crystal & symmetry & case & functional & remark & result \\
\hline
Bi1 S1 Sb1 Te2 & C2/m & sheet, 1 ML & MACE-MPA-0+D3(BJ) (machine-learned potential) & - & energy of cleavage 0.40 J m⁻² \\
Al4 Cu1 Ru1 (11$\bar{2}$0) surface & R$\bar{3}$m & slab thickness = 6.2 Å & DFT-PBEsol & - & DOS near E$_{F}$ (about ±0.2 eV) 0.652 states/eV per atom \\
Hf1 S4 V1 & P$\bar{3}$m1 & Nb on the Hf site (Nb$_{Hf}$), 1 in every 4 substituted & PBE+D3(BJ) & - & DOS near E$_{F}$ (about ±0.4 eV) 0.462 states/eV per atom; spin polarisation in the vicinity of the Fermi level 52.19 %; total magnetic moment per cell 4.126 μB; largest single-site spin moment (m$_{max}$) 1.053 μB \\
Mo1 Si6 W2 & Immm & - & DFT (LDA) & doubtful & DOS near E$_{F}$ (about ±0.2 eV) 0.090 states/eV per atom \\
In2TeSe & - & (110) film, about 9 Å thick ({100} on the underlying cubic axes) & DFT-HSE06 & doubtful: this k-mesh is coarse for a metal & workfunction 4.28 eV \\
Mo4SSe4Te3 & Pm & - & DFT-r2SCAN & - & calculated E$_{g}$ 0.75 eV \\
Ge1 S1 Se1 Sn1 & R3m & neutral Ge vacancy (V$_{Ge}$), 28-atom cell, chemical potentials of the pure elements & DFT-PBEsol & - & ΔE$_{f}$ 0.53 eV \\
YScTaNbO8 & P2 & - & DFT-r2SCAN & - & average distance between Ta and its 6 nearest neighbours 2.009 Å; average distance between Nb and its 6 nearest neighbours 2.010 Å \\